Simulation summary

Ta(110) with its terrace covered by 3.3 Br per nm², etch step *TaBr + *Br → TaBr2(g) (the Ta is an adatom, and takes Br from the terrace), 1.23 nm² cell; RPBE//r²SCAN+rVV10 (remark: not checked against measurements; its electronic state is in doubt); reaction energy to the adsorbed products, before desorption 0.34 eV; reaction energy to the adsorbed product in its lowest form found -0.36 eV
β-Si₃N₄(0001) termination carrying 6.0 OH + 6.0 NH per nm², F atom (bonded to W; accepting 2 H bonds from O) of intact adsorbed WF6, coverage 0.67 per nm²; r²SCAN+rVV10 (remark: the surface is metastable, as it has a lower form; a bond of the surface opens); bond length d(F-W) 2.03 Å; length of the shortest hydrogen bond accepted from O (H to acceptor) 1.76 Å; height along the surface normal, measured from the adsorbate-free slab's topmost heavy atom 0.9 Å
PbZrO3 in Pbam, As on O's site, on the 4e site with 2 Zr + 2 Pb neighbours at a mean 2.33 Å; r2SCAN (remark: this charge state isn't settled); dNN(As–O) at q = +7 1.77 Å; displacement of As from the lattice site in charge state +7 1.75 Å; dNN(As–O) at q = +5 1.74 Å; displacement of As from the lattice site in charge state +5 1.58 Å; dNN(As–O) at q = +4 1.79 Å; displacement of As from the lattice site in charge state +4 1.99 Å
the reaction (Cp)* → cyclo[CCHCHCHCH]* + H* on Si-terminated PtSi(011) (axes b < a < c) precovered with 15.8 Si per nm², 1.58 nm² cell; optB88-vdW//rev-vdW-DF2 (remark: the same calculation in rev-vdW-DF2 missed its lab check on clean surfaces' barriers; the surface itself rearranges; the layer rearranges into a higher form than its reference, and a lower one may exist; an adsorbed state may be short-lived; the search may have missed a lower arrangement of the layer); activation energy from the adsorbed reactant 1.44 eV
bixbyite indium sesquioxide in Ia-3, Ag at the In position (AgIn), on the In site with 6 O neighbours at a mean 2.18 Å, net spin 1 μB at charge +1 and 0 μB at charge 0, in a metastable form at charge 0; r2SCAN (remark: a lower electronic state was found; such barriers missed their lab check, and real ones can be far lower); non-radiative electron-capture barrier by Marcus theory, starting from charge state +1 0.01 eV
one zirconium atom on an unsupported 1T-TiS₂ monolayer with two sulfur vacancies, one on each side, at the closest possible distance, at the transition state for passing through; r²SCAN+rVV10 (remark: the spin state depends on the k-mesh); Hirshfeld magnetic moment of Zr 0.01 μB; total magnetisation 4 μB
reaction H₂O₂ + Ga(OH)₂(NHGaF(OH)(H₂O))(H₂O) → GaF(OH)(OOH)(H₂O) + Ga(OH)₂(NH₂)(H₂O) in water, undissociated molecules at 1 mol/L in pure water, no explicit solvent; ωB97M-V/SMD//B3LYP-D4 (remark: checked against only a few measurements); free energy of reaction ΔGr (T = 25 °C) 9.2 kJ mol⁻¹; electronic reaction energy ΔE 21.1 kJ mol⁻¹
adsorbate-free Pt(111), adsorbed product of the step Et* → CH2=CH2* + H* (earlier: Et is adsorbed alone), coverage 0.94 per nm²; r²SCAN on r²SCAN+rVV10 geometries (remark: the program warned about the relaxation's electronic state; the product may have lower forms); surface work function in the presence of the adsorbate 5.23 eV
clean strained-Ge (001) surface (2×1, −3.0% in-plane strain), neutral P atom on Ge's site, 1.20 nm² cell; rev-vdW-DF2//r²SCAN+rVV10 (remark: r2SCAN+rVV10 missed its lab check); ΔE_seg (L9 → L2), <0 favourable -0.85 eV
gas-phase reaction Hf(CH3)2Cp2 + Si(OH)(NH2)3 → Hf(OSi(NH2)3)(CH3)2Cp + CpH, second reactant: a molecular model of a silanol on nitride; surface modeled: silicon nitride; r²SCAN-D4//ωB97X-D3(BJ) (remark: not checked against measurements; the new group bends back onto the metal, which a surface may not allow); reaction enthalpy ΔHr (298 K) -12.0 kJ mol⁻¹
amorphous In-Ga oxide (In:Ga = 2:1), 24 Ga atoms, defect-free, quenched sample 3; r2SCAN (remark: such values missed their lab check; a learned potential made the glass); average absolute nuclear quadrupole coupling constant C_Q of ⁷¹Ga across all sites 18.8 MHz; average absolute nuclear quadrupole coupling constant (C_Q) of ⁷¹Ga for the 12 sites with 4-fold oxygen coordination 18.3 MHz; average absolute nuclear quadrupole coupling constant (C_Q) of ⁷¹Ga for the 10 sites with 5-fold oxygen coordination 20.9 MHz
gaseous BH, name: boron monohydride; G0W0@ωB97X-D3(BJ)//ωB97X-D3(BJ); binding energy of the occupied level numbered 1 from the HOMO, degenerate sets counted once 9.7 eV; binding energy of the occupied level numbered 2 from the HOMO, degenerate sets counted once 17.3 eV
monolayer TiOI₂ in the NbOI₂ structure, relaxed from a polar start; HSE06 on r²SCAN+rVV10 geometries (remark: not checked against measurements); in-plane polarization P_2D 181 pC/m; effective charge per metal atom averaged over the polar displacement 8.4 e
ordered Hf₀.₅Zr₀.₅O₂ in Pc, complex of C at the O position and Mg at the Hf position (CO–MgHf), polar orthorhombic phase, Hf and Zr in alternate (001) planes, charge -1, spin 1/2, on the O site with 2 Hf and 1 Zr at a mean 2.11 Å, about C1 symmetry, nucleus: Mg with 6 O at 1.96 to 2.44 Å and 1 C at 2.33 Å, part of the defect, 2.33 Å from the atom with the most spin; HSE06 (remark: the isotropic part lacks core polarization); ²⁵Mg isotropic hyperfine coupling constant 2.53 MHz; ²⁵Mg axial hyperfine parameter b (A∥ = a + 2b) -0.48 MHz
α-cristobalite SiO2(101) with 4.9 single silanols per nm², band of the twist of CH2 bonded to two C (mixed with the rock of CH3 bonded to C; one mode per cell) at the reacting site before the step O-Ru(EtCp)* + N2H4 → O-Ru(NHNH2)* + EtCpH (earlier: Ru(EtCp)(dmpd) binds at O-H and loses dmpd as Hdmpd; dmpd = 2,4-dimethylpentadienyl), 1.6 nm² cell; PBEsol (remark: such values missed their lab check in r2SCAN+rVV10; another conformer than in r2SCAN+rVV10); ω_harm 1228 cm⁻¹
non-crystalline La₂Si₂O₇, reaction Si-O + H2S → Si-SH + H-O of one molecule with one Si-O bond, at one 1.66 Å bond picked as typical, with the attacked Si bonded to 4 O, and the leaving O to 2 Si at an angle of 118° to the bond, before the molecule comes; r²SCAN+rVV10 (remark: a learned potential made the glass); Bader charge on the attacked Si atom 3.21 e; Bader effective charge of the departing O atom -1.65 e
the reaction CCCHCCF2* → CCCHCCF* + F* on Al/Cu-terminated θ-CuAl2(101); r²SCAN+rVV10//rev-vdW-DF2 (remark: not checked against measurements); reaction energy relative to isolated adsorbed species, without coadsorbate interactions -1.61 eV
monoclinic ZrO2 in P21/c, Cl on O's site next to Sr on Zr's site, charge +3, on the O site with 3 Zr at 2.05 to 2.16 Å; r2SCAN (remark: such values missed their lab check); initial-state chemical shift of the oxygen 1s binding energy, referenced to the perfect lattice, for the atom with the higher value of 2 distinct kinds lying 3.4 Å from the centre of the defect 1.12 eV; O 1s core-electron binding energy shift ΔCEBE referenced to defect-free bulk (initial-state model, mean of 2 atoms at a distance of 3.9 Å from the defect centre) 1.17 eV; O 1s binding energy shift relative to defect-free bulk in the initial-state approximation (single atom 4.7 Å from the defect centre) 0.81 eV; O 1s binding energy shift relative to defect-free bulk in the initial-state approximation (single atom 5.7 Å from the defect centre) 0.87 eV
amorphous ternary oxide containing gallium and zinc in a mole ratio of 2 to 1, O atom (bonded to 1 Ga and 2 Zn; 3.47 Å from the defect) at interstitial H (charge -1; as H on metal; nearest metals Ga at 1.6 Å, Ga at 3.3 Å, Ga at 3.4 Å, Ga at 3.5 Å and Ga at 3.5 Å); r2SCAN (remark: not checked against measurements; a learned potential made the glass; usually not the lowest form at this charge; without the cell's charged background, about 0.2 eV higher per unit of positive charge; with the core hole its sign may differ); initial-state chemical shift of the O 1s binding energy from its mean in the defect-free film -0.07 eV; O 1s binding energy shift without final-state effects, relative to the same atom in the absence of the defect 0.05 eV
boron monoarsenide (BAs) in F-43m, in biaxial tension in (111), equal strains in the plane, free along its normal; PBEsol; in-plane Cauchy stress (σ1 + σ2)/2 under 24% biaxial strain 27.2 GPa
the reaction SiHCl3* → SiHCl2* + Cl* on Si-terminated tetragonal WSi2(112) precovered with 14.5 F per nm², 1.24 nm² cell; harmonic transition-state theory on optB88-vdW//rev-vdW-DF2 (remark: the same calculation in rev-vdW-DF2 missed its lab check on clean surfaces' barriers; the surface itself rearranges; the layer rearranges into a lower form than its reference; the layer has a lower arrangement that the search missed; counts from the reactant's rearranged layer; the top may be too high, as its layer is in a higher form than the reactant's; may include a further rebuilding of the surface; only an estimate, as no saddle converged); lg(k_fwd/s⁻¹) at 200 °C -10.3; lg(k_fwd/s⁻¹) at 300 °C -6.4; lg(k_fwd/s⁻¹) at 400 °C -3.6
reaction AlH(CH3)2* → AlH(CH3)* + CH3* on Al-terminated γ-TiAl(110) precovered with 4.4 N(CH3)2 per nm², 1.37 nm² cell; rev-vdW-DF2 (remark: this method puts whole depositions too far uphill; the layer rearranges into a higher form than its reference, and a lower one may exist; an adsorbed state may be short-lived); reaction energy relative to isolated adsorbed species, without coadsorbate interactions -0.86 eV
a-InGaZnO (In:Ga:Zn = 3:1:1), O atom (of a hydroxyl; neighbours Zn at 1.94 Å (which has 4 O), In at 2.29 Å (5 O), In at 2.33 Å (6 O); H at 0.969 Å; 0.97 Å from the defect) at interstitial H (charge +1; as a hydroxyl; nearest metals Zn at 2.3 Å, Zn at 2.5 Å, In at 2.6 Å, In at 2.8 Å and In at 2.8 Å); LAK on r²SCAN geometries (remark: such values missed their lab check; a learned potential made the glass; includes a lasting rearrangement of the glass); ¹⁷O quadrupole coupling C_Q (eQV_zz/h) -6.76 MHz; quadrupolar asymmetry 0.61
the gas-phase dissociative electron attachment e⁻ + SbMe2(tBu) → SbMe2⁻ + tBu; r²SCAN-D4//ωB97X-D3(BJ) (remark: not checked against measurements); thermochemical threshold at 0 K 1.09 eV